DFT results

Compound	Case	Method	Remark	Result
isolated V atom on a suspended pristine InSe monolayer	at the minimum-energy position	r²SCAN+rVV10	-	atom-to-midplane distance of the sheet 0.00 Å; net Bader charge of V 0.57 e; Hirshfeld atomic spin moment, V 3.22 Bohr magnetons; spin moment of the whole cell (N↑ − N↓) 5 Bohr magnetons; nearest-neighbour V–Se distance 2.62 Å; nearest-neighbour V–In distance 2.85 Å
one Rh atom on suspended graphene with a V2 defect whose 4 dangling-bond atoms are exchanged alternately for N and O	at the minimum-energy position	r²SCAN+rVV10	-	atom-to-midplane distance of the sheet 0.01 Å; net Bader charge of Rh 0.70 e; Hirshfeld atomic spin moment, Rh 0.00 Bohr magnetons; spin moment of the whole cell (N↑ − N↓) 0 Bohr magnetons; nearest-neighbour Rh–N distance 1.93 Å; nearest-neighbour Rh–O distance 1.97 Å
one Cu atom on free-standing monolayer h-BN with a four-atom hole (one N and its three neighbours)	where it lands	r²SCAN+rVV10	this method missed its lab check	atom-to-midplane distance of the sheet 0.10 Å
isolated In atom on a suspended pristine InSe monolayer	in its adsorbed configuration	r²SCAN+rVV10	this method missed its lab check	atom-to-midplane distance of the sheet 4.72 Å
single Cd adatom on freestanding graphene with a trivacancy (V3)	in its adsorbed configuration	r²SCAN+rVV10	this method missed its lab check	atom-to-midplane distance of the sheet 1.31 Å
one Li atom on a free-standing 1H-MoSe2 monolayer with an Se tetravacancy, two adjacent sites vacant in both the top and bottom faces	in its adsorbed configuration	r²SCAN+rVV10	this method missed its lab check	atom-to-midplane distance of the sheet 2.34 Å
one V atom on suspended single-layer 1H-WS2 with two vertically aligned S vacancies, one per face	at the top of the penetration barrier	r²SCAN+rVV10	-	atom-to-midplane distance of the sheet 0.37 Å; net Bader charge of V 0.63 e; Hirshfeld atomic spin moment, V 0.24 Bohr magnetons; spin moment of the whole cell (N↑ − N↓) 1 Bohr magnetons; nearest-neighbour V–W distance 2.16 Å; nearest-neighbour V–S distance 2.52 Å
one Ti atom on a perfect, vacancy-free 1H-NbS2 ML sheet (freestanding)	in its adsorbed configuration	rev-vdW-DF2	the same calculation in r2SCAN+rVV10 missed its lab check	atom-to-midplane distance of the sheet 2.30 Å
one Zr adatom on unsupported graphene with a four-atom hole (a C and its three first neighbours) whose 6 dangling bonds are each passivated by one H	in its adsorbed configuration	r²SCAN+rVV10	this method missed its lab check	atom-to-midplane distance of the sheet 0.41 Å
one Br atom on free-standing graphene with a six-atom hole (one ring) whose 6 rim atoms are replaced by O	where it lands	r²SCAN+rVV10	-	distance to the membrane center plane 2.86 Å; net Bader charge of bromine -0.48 e; magnetic moment in the PAW sphere of Br 0.29 μB; minimum Br(guest)–C(sheet) distance 2.92 Å; maximal single-atom displacement in the host sheet 0.05 Å; magnetic moment from the integrated net spin density 1 Bohr magnetons
one Sr atom on free-standing pristine monolayer GaS	at the transition state for passing through	r²SCAN+rVV10	-	atom-to-midplane distance of the sheet 0.00 Å; net Bader charge of Sr 1.30 e; Hirshfeld atomic spin moment, Sr 0.00 Bohr magnetons; spin moment of the whole cell (N↑ − N↓) 0 Bohr magnetons; nearest-neighbour Sr–Ga distance 2.80 Å; nearest-neighbour Sr–S distance 2.83 Å
single S atom on free-standing nanoporous graphene (one hexagon of six C atoms removed, 6 pore-edge atoms substituted by O)	in the landing configuration	r²SCAN+rVV10	-	distance to the membrane center plane 1.91 Å; net Bader charge of sulfur -0.08 e; magnetic moment in the PAW sphere of S 0.00 μB; minimum S(guest)–C(sheet) distance 1.86 Å; maximal single-atom displacement in the host sheet 0.34 Å; magnetic moment from the integrated net spin density 0.00 Bohr magnetons
one Li atom on free-standing monolayer h-BN with a six-atom hole (one ring) whose 6 rim atoms each carry one H	where it lands	r²SCAN+rVV10	this method missed its lab check	atom-to-midplane distance of the sheet 1.82 Å
one Ti atom on free-standing monolayer 1T-HfS2 with two S vacancies, one in each face and as close as they can be	at the transition state for passing through	r²SCAN+rVV10	the highest hop lies on one face, not in the crossing	atom-to-midplane distance of the sheet 2.75 Å; net Bader charge of Ti 1.07 e; nearest-neighbour Ti–S distance 2.31 Å; nearest-neighbour Ti–Hf distance 2.85 Å; deformation energy, E_def, of the 2D sheet 0.33 eV
one Ag atom adsorbed on freestanding graphene with an SW defect	at the minimum-energy position	r²SCAN+rVV10	the atom heals the defect	atom-to-midplane distance of the sheet 2.77 Å; net Bader charge of Ag 0.01 e; Hirshfeld atomic spin moment, Ag 0.86 Bohr magnetons; spin moment of the whole cell (N↑ − N↓) 1 Bohr magnetons; nearest-neighbour Ag–C distance 2.76 Å
single Au atom on unsupported 1H-phase MoSe2 monolayer with one Mo atom removed	at the top of the penetration barrier	r²SCAN+rVV10	-	atom-to-midplane distance of the sheet 0.00 Å; net Bader charge of Au 0.07 e; Hirshfeld atomic spin moment, Au 0.14 Bohr magnetons; spin moment of the whole cell (N↑ − N↓) 3 Bohr magnetons; nearest-neighbour Au–Se distance 2.47 Å; nearest-neighbour Au–Mo distance 2.94 Å
one Fe atom on unsupported perfect graphene	in its adsorbed configuration	r²SCAN+rVV10	this method missed its lab check	atom-to-midplane distance of the sheet 1.91 Å